Computed values

Compound; Space group; Case; Theory; Remark; Result; experiment
In3GaAs4; R3m; Sb substituting for As (site 4 of 4), 1 in 16; PET-MAD-S 1.6 (machine-learned potential); -; substitution energy 0.62 eV; -
SnSiGe2; Imm2; -; r2SCAN; -; formation energy 0.08 eV per atom; -
(010) SnGe2C3 surface; No. 44; 15.0 Å film, hydrogen-capped; HSE06@PBE; -; electron affinity 2.31 eV; -
(010) magnesium germanium diarsenide surface; No. 33; 8.4 Å film; PBEsol; -; "mean distance to the nearest neighbour 2.438 Å; distance between the film's outermost nuclei 7.238 Å; shortest distance between two atoms 2.310 Å"; -
(110) ordered Mg0.75Zn0.25O surface; No. 123; 6.4 Å film; PBE; -; electron affinity 2.60 eV; -
(100) Al3PAs2 surface; No. 119; 7.9 Å film; HSE06@PBE; -; calculated smallest direct gap 2.363 eV; -
FeMg2SrH8; No. 164; neutral Li interstitial defect (Li_i), 36-atom cell; SCAN; doubtful: the moment doesn't fit the electron count, so bands are partly filled on this k-mesh; "calculated widest gap near the Fermi level 2.133 eV; calculated gap between filled and empty levels 0.000 eV"; -
(010) α-HAlO2 surface; -; 7.1 Å film; PBEsol; -; "distance between the film's outermost nuclei 6.191 Å; shortest distance between two atoms 1.028 Å"; -
TaTi3Si4; Pmmm; neutral Ti vacancy (site 1 of 3), 32-atom cell, from the pure elements; MACE-MPA-0 (machine-learned potential); -; formation energy 1.43 eV; -
(11-20) ordered In0.5Al0.5N surface; No. 156; 8.3 Å film; PBEsol; -; electron affinity 4.35 eV; -
TaRuNiAl; P4mm; -; PET-OMat-S (machine-learned potential); -; "elastic constant C44 74.92 GPa; Poisson's ratio (Hill average) 0.360; longitudinal speed of sound in a polycrystal 5.026 km/s; transverse speed of sound in a polycrystal 2.349 km/s; elastic Debye temperature 324.9 K"; -
ordered Mg0.5Zn0.5O; No. 166; neutral O-site vacancy (V_O), under -3% of biaxial strain in the (0001) plane ({111} on the underlying cubic axes), 28-atom cell, from the pure elements; r2SCAN; doubtful: it includes the strain energy of another functional's geometry; formation energy 5.65 eV; -
(11-20) MgGaAlO4 surface; No. 160; 4.7 Å film; PBEsol; -; calculated band gap 2.80 eV; -
SnSi2Ge3; No. 156; -; PBEsol; -; "shear modulus (Hill average) 43.00 GPa; Young's modulus (Hill average) 106.5 GPa; elastic constant C11 127.4 GPa; elastic constant C12 39.89 GPa; elastic constant C13 32.28 GPa; elastic constant C33 145.3 GPa"; -
CoNiSi2; Pmn21; (100) surface, 4.8 Å film; PBE; -; "mean distance to the nearest neighbour 2.243 Å; distance between the film's outermost nuclei 3.067 Å; shortest distance between two atoms 2.225 Å"; -
hcp Al; P63/mmc; (10-10) surface, 7.4 Å film; EAM (force field); -; surface energy 0.89 J/m²; Al (Fm-3m): mean surface energy 1.08 J/m² (solid at melting point)
SiSn; Pmma; (001) surface, 6.1 Å film, hydrogen-capped; PBE; -; surface energy relative to the bulk and H2 molecules 0.826 J/m²; -
(100) ScLaTe surface; No. 129; 6.7 Å film; PBE; -; work function 3.05 eV; -
(11-20) ordered Ga0.75Al0.25N surface; No. 156; 8.0 Å film; revPBE+D3(BJ); doubtful: it includes the strain energy of another functional's geometry; surface energy 2.39 J/m²; -
ordered Ge0.25Si0.75; No. 187; -; r2SCAN; -; "lattice constant a 3.867 Å; lattice constant c 12.78 Å"; -
ordered Zr0.5Ti0.5N; No. 123; Hf dopant on a Zr site (Hf_Zr), 12.5% Hf; PBEsol; -; "lattice constant a 3.117 Å; lattice constant c 4.396 Å; mean distance from the doped site to its 6 nearest neighbours 2.179 Å; change in volume per atom -0.301 %"; -
CuAl2; Cmmm; (010) surface, 5.8 Å film; LDA; -; density of states within about 0.2 eV of the Fermi level 0.362 states/eV per atom; -
ordered Zr0.5Ti0.5Si; No. 26; neutral Ti-site vacancy (V_Ti), 32-atom cell, from the pure elements; r2SCAN; -; formation energy 3.48 eV; -
monoclinic Y2O3; C2/m; neutral Y vacancy (site 2 of 3), 30-atom cell; r2SCAN; -; "calculated widest gap near the Fermi level 3.843 eV; calculated gap between filled and empty levels 0.000 eV"; undoped Y2O3 (Ia-3): band gap 5.6 eV (approximate value)
(11-20) Co2PBr surface; No. 187; 6.4 Å film; PBEsol; -; surface energy 0.78 J/m²; -
Rh2Ir; No. 164; under -1.6% of biaxial strain in the (0001) plane ({111} on the underlying cubic axes); PBEsol; -; density of states within about 0.4 eV of the Fermi level 1.188 states/eV per atom; -
Sn3SSe5; -; 2D sheet; HSE06; -; "calculated widest gap near the Fermi level 1.632 eV; calculated gap between filled and empty levels 1.632 eV"; -
(100) B27 titanium monosilicide surface; -; 9.7 Å film; PBEsol; -; surface energy 2.60 J/m²; -
In2GeSiO7; No. 8; -; revPBE; doubtful: it includes the strain energy of another functional's geometry; formation energy -1.67 eV per atom; -
GeSiS4; I-4; Bi substituting for Si, 1 in 5; PBEsol; -; "net spin moment of the cell 0.998 μB; largest spin moment on one atom 0.129 μB"; -
tetragonal plumbous oxide; -; 2D sheet, 5 layers; rev-vdW-DF2; -; ionization energy 4.36 eV; -
ordered MgSn0.5Si0.5N2; No. 82; Al dopant on a Sn site (Al_Sn), 1 in 4; PET-OMat-S (machine-learned potential); -; substitution energy -1.75 eV; -